DFT results

formula, case, functional, remark, result
low-density amorphous structure of InGaZnO4 at 4.75 grams per cubic centimetre, "Zn atom (bonded to 3 O and 1 H; to 4 O without the defect; 1.77 Å from the defect) at an O vacancy holding one H (charge -1; as H on metal; the missing O was bonded to 1 Ga and 3 Zn; nearest metals Ga at 1.7 Å, Zn at 1.8 Å, Zn at 2.1 Å, Ga at 3.7 Å and In at 3.7 Å)", LAK on r2SCAN geometries, "such values missed their lab check; a learned potential made the glass; it may ionize in a larger cell; metals trap two of the electrons, and in HSE06 such forms are almost never as stable as charge +1", quadrupole coupling C_Q of ⁶⁷Zn -20.0 MHz
amorphous oxide with a metal composition of In:Ga:Zn = 1:1:4, "Zn atom (bonded to 4 O; 2.50 Å from the defect) at interstitial H (charge -1; as a hydroxyl; nearest metals Zn at 2.5 Å, Zn at 2.5 Å, Zn at 2.5 Å, Zn at 2.6 Å and Zn at 3.1 Å)", HSE06 on r2SCAN geometries, "such values missed their lab check; a learned potential made the glass; metals trap two of the electrons, and in HSE06 such forms are almost never as stable as charge +1", quadrupole coupling C_Q of ⁶⁷Zn -16.8 MHz
amorphous In-Zn-O with In:Zn = 1:5, "Zn atom (bonded to 4 O; 1.98 Å from the defect) at an O vacancy (charge +2; the missing O was bonded to 4 Zn; nearest metals Zn at 2.0 Å, Zn at 2.4 Å, Zn at 2.4 Å, Zn at 2.5 Å and Zn at 3.2 Å)", LAK on r2SCAN geometries, "such values missed their lab check; a learned potential made the glass; includes a lasting rearrangement of the glass; the sign means little, as η is near 1", quadrupole coupling C_Q of ⁶⁷Zn 15.8 MHz
amorphous Ga-Zn oxide (Ga:Zn = 1:2), "Zn atom (bonded to 4 O; 3.38 Å from the defect) at interstitial H (charge -1; as a hydroxyl; nearest metals Ga at 2.3 Å, Zn at 2.3 Å, Zn at 2.4 Å, Zn at 2.6 Å and Zn at 2.7 Å)", HSE06 on r2SCAN geometries, "such values missed their lab check; a learned potential made the glass; metals trap two of the electrons, and in HSE06 such forms are almost never as stable as charge +1; includes a lasting rearrangement of the glass", quadrupole coupling C_Q of ⁶⁷Zn -20.5 MHz
amorphous oxide with a metal composition of In:Ga:Zn = 1:3:2, "Zn atom (bonded to 4 O; 3.71 Å from the defect) at an O vacancy holding two H (charge 0; as two H on metals; the missing O was bonded to 1 In, 1 Ga and 2 Zn; nearest metals Zn at 1.7 Å, Ga at 1.9 Å, Zn at 2.3 Å, In at 2.4 Å and Zn at 3.5 Å)", HSE06 on r2SCAN geometries, such values missed their lab check; a learned potential made the glass, quadrupole coupling C_Q of ⁶⁷Zn 31.6 MHz
amorphous Ga-Zn-O with Ga:Zn = 2:1, "Zn atom (bonded to 4 O; 2.88 Å from the defect) at interstitial H (charge +1; as a hydroxyl; nearest metals Zn at 2.2 Å, Zn at 2.4 Å, Zn at 2.5 Å, Ga at 2.7 Å and Zn at 2.9 Å)", r2SCAN, "such values missed their lab check; a learned potential made the glass; the sign means little, as η is near 1", quadrupole coupling C_Q of ⁶⁷Zn 12.8 MHz; field-gradient asymmetry η 0.95
amorphous oxide with a metal composition of In:Ga:Zn = 1:4:1, "Zn atom (bonded to 5 O; 3.84 Å from the defect) at an O vacancy holding one H (charge -1; as H on metal; the missing O was bonded to 1 In and 2 Ga; nearest metals Ga at 1.5 Å, In at 1.6 Å, Ga at 2.3 Å, Ga at 3.3 Å and Zn at 3.6 Å)", HSE06 on r2SCAN geometries, "such values missed their lab check; a learned potential made the glass; metals trap two of the electrons, and in HSE06 such forms are almost never as stable as charge +1", quadrupole coupling C_Q of ⁶⁷Zn -17.0 MHz
amorphous In-Ga-Zn oxide (In:Ga:Zn = 3:1:2), "Zn atom (bonded to 4 O; 3.82 Å from the defect) at an O vacancy holding one H (charge +1; as H on metal; the missing O was bonded to 2 In and 2 Zn; nearest metals Zn at 1.8 Å, In at 2.1 Å, In at 2.5 Å, Zn at 2.6 Å and In at 3.1 Å)", HSE06 on r2SCAN geometries, such values missed their lab check; a learned potential made the glass, quadrupole coupling C_Q of ⁶⁷Zn 19.8 MHz
amorphous Ga-Zn-O with Ga:Zn = 1:1, "Zn atom (bonded to 4 O; 3.71 Å from the defect) at an O vacancy (charge +2; the missing O was bonded to 2 Ga and 2 Zn; nearest metals Ga at 2.5 Å, Zn at 2.6 Å, Zn at 3.0 Å, Ga at 3.1 Å and Zn at 3.1 Å)", LAK on r2SCAN geometries, such values missed their lab check; a learned potential made the glass, quadrupole coupling C_Q of ⁶⁷Zn -16.5 MHz
amorphous oxide with a metal composition of In:Ga:Zn = 1:3:6, "Zn atom (bonded to 5 O at 1.94 to 2.25 Å), undefected host, quenched structure no. 1", r2SCAN, such values missed their lab check; a learned potential made the glass, quadrupole coupling C_Q of ⁶⁷Zn -20.5 MHz; field-gradient asymmetry η 0.29
amorphous In-Ga-Zn oxide (In:Ga:Zn = 5:1:6), "Zn atom (bonded to 4 O; 3.40 Å from the defect) at an O vacancy holding two H (charge +2; as one H on metal and a hydroxyl; the missing O was bonded to 3 In; nearest metals In at 2.0 Å, In at 2.3 Å, In at 2.6 Å, In at 2.9 Å and In at 3.3 Å)", LAK on r2SCAN geometries, such values missed their lab check; a learned potential made the glass, quadrupole coupling C_Q of ⁶⁷Zn 24.0 MHz
amorphous oxide with a metal composition of In:Ga:Zn = 2:1:2, "Zn atom (bonded to 4 O at 1.94 to 2.01 Å), undefected host, quenched structure no. 3", HSE06 on r2SCAN geometries, "such values missed their lab check; a learned potential made the glass; the sign means little, as η is near 1", quadrupole coupling C_Q of ⁶⁷Zn -9.3 MHz
amorphous In-Zn-O with In:Zn = 1:1, "Zn atom (bonded to 5 O; 2.37 Å from the defect) at interstitial H (charge -1; as a hydroxyl; nearest metals Zn at 2.4 Å, Zn at 2.4 Å, Zn at 2.5 Å, In at 2.7 Å and In at 3.0 Å)", HSE06 on r2SCAN geometries, "such values missed their lab check; a learned potential made the glass; it may ionize in a larger cell; metals trap two of the electrons, and in HSE06 such forms are almost never as stable as charge +1", quadrupole coupling C_Q of ⁶⁷Zn 22.8 MHz
amorphous In-Ga-Zn oxide (In:Ga:Zn = 2:1:1), "Zn atom (bonded to 5 O; 3.12 Å from the defect) at an O vacancy (charge +2; the missing O was bonded to 2 In and 2 Ga; nearest metals In at 2.2 Å, In at 2.5 Å, Ga at 2.5 Å, Ga at 2.6 Å and In at 3.0 Å)", r2SCAN, such values missed their lab check; a learned potential made the glass; includes a lasting rearrangement of the glass, quadrupole coupling C_Q of ⁶⁷Zn -19.4 MHz; field-gradient asymmetry η 0.53
amorphous In-Zn oxide (In:Zn = 1:3), "Zn atom (bonded to 4 O at 1.95 to 2.05 Å) (the lower in coupling of 2 such), defect-free, quenched sample 4", HSE06 on r2SCAN geometries, such values missed their lab check; a learned potential made the glass, quadrupole coupling C_Q of ⁶⁷Zn 12.2 MHz
amorphous oxide with a metal composition of In:Ga:Zn = 2:1:3, "Zn atom (bonded to 4 O; to 5 O without the defect; 2.19 Å from the defect) at an O vacancy (charge +2; the missing O was bonded to 1 In, 1 Ga and 2 Zn; nearest metals Zn at 2.1 Å, Zn at 2.2 Å, In at 2.4 Å, Ga at 2.5 Å and In at 3.0 Å)", HSE06 on r2SCAN geometries, such values missed their lab check; a learned potential made the glass, quadrupole coupling C_Q of ⁶⁷Zn -10.9 MHz